Computed values

Q: What does r²SCAN give for Ta2Nb2CrN5 (P-6m2)?
A: The density of states within about 0.2 eV of the Fermi level is 0.246 states/eV per atom, the spin polarisation near the Fermi level is 68.31 % and the largest spin moment on one atom is 1.218 μB.

Q: What does HSE give for TiOsFeAl (F-43m, #216) (+3.6% (001) biaxial strain)?
A: The density of states within about 0.2 eV of the Fermi level is 0.287 states/eV per atom, the spin polarisation near the Fermi level is 43.66 % and the largest spin moment on one atom is 3.154 μB.

Task: estimate the vdW-DF2 result for Zr4RuAlC2 (P-6m2, #187) (at a pressure of 8 GPa).
Answer: density of states within about 0.2 eV of the Fermi level 0.608 states/eV per atom

Task: estimate the r²SCAN result for In3Al2N2As3 (R3m, #160) (+1.2% (0001) biaxial strain).
Answer: density of states within about 0.2 eV of the Fermi level 0.068 states/eV per atom, energy relative to the unstrained cell 2.839 meV/atom and mean in-plane stress, positive in tension 1.904 GPa

Q: What does WC give for In3Al2P5 (P4/mmm, #123)?
A: The density of states within about 0.2 eV of the Fermi level is 0.342 states/eV per atom.

Task: estimate the BLYP result for YCu3Al2 (Cmmm, #65).
Answer: density of states within about 0.2 eV of the Fermi level 0.395 states/eV per atom

Task: estimate the WC result for InScPt2Ga2 (P-3m1).
Answer: density of states within about 0.2 eV of the Fermi level 0.457 states/eV per atom

Q: What does GGA-PBEsol give for NbPd2 (Immm, #71) (+1.2% (001) biaxial strain)?
A: The density of states within about 0.2 eV of the Fermi level is 0.626 states/eV per atom, the mean Fermi velocity is 5.399 10⁵ m/s, the energy relative to the unstrained cell is 5.397 meV/atom and the mean in-plane stress, positive in tension is 4.619 GPa.

Q: What does r2SCAN+rVV10 give for TiZrVS6 (P3m1, #156)?
A: The density of states within about 0.2 eV of the Fermi level is 0.194 states/eV per atom, the spin polarisation near the Fermi level is 81.99 % and the largest spin moment on one atom is 1.281 μB.

Q: What does r²SCAN give for Ag2F3 (R-3c, #167) (initialized in the R-3 phase)?
A: The density of states within about 0.2 eV of the Fermi level is 0.422 states/eV per atom and the energy relative to the R-3c structure is 0.00 meV/atom.

Task: estimate the LDA result for TiVCSi (P-3m1) (-2.4% uniaxial strain along [0001], other dimensions held).
Answer: density of states within about 0.2 eV of the Fermi level 0.442 states/eV per atom

Q: What does r²SCAN give for Ni3Sb (P63/mmc)?
A: The density of states within about 0.2 eV of the Fermi level is 0.745 states/eV per atom.